free-standing (010) slab of antipolar orthorhombic (Pbca) HfO2 with 6 cation layers, indices based on a 10.0 × 5.2 × 5.0 Å unit cell, -3% in-plane biaxial strain, no adsorbates
functional: r²SCAN+rVV10
remark: the same calculation in HSE06 missed its lab check; the k-mesh can miss a band edge
ionisation energy from the bulk band edge (mean of both faces): 8.18 eV

isolated slab with 8 metal-atom layers built from bulk P21/c Hf0.5Zr0.5O2 in the (-111) orientation, alternating Hf and Zr planes, 4 O per surface per 44 Å² cell replaced by 2 F each
functional: one-shot HSE06 on r²SCAN+rVV10 orbitals and geometries
remark: not checked against measurements; the k-mesh can miss a band edge
ionisation energy I measured to the upper of the slab's two vacuum levels: 10.68 eV
E_vac − E_VBM at the surface with the lower E_vac: 10.37 eV
EEA on the high-vacuum-level side of the film: 5.17 eV
EEA on the low-vacuum-level side of the slab: 4.86 eV
calculated band gap (counting any surface states): 5.51 eV

a free-standing (001) film of 2 cation layers cut from monoclinic (P21/c) ZrO2, with 2 × (O replaced by 2 F) on each face per 27 Å² cell
functional: one-shot HSE06 on r²SCAN+rVV10 orbitals and geometries
remark: not checked against measurements; the k-mesh can miss a band edge
IP (average of both sides): 10.66 eV
average electron affinity (EA) of the top and bottom surfaces: 4.37 eV
calculated band gap (counting any surface states): 6.29 eV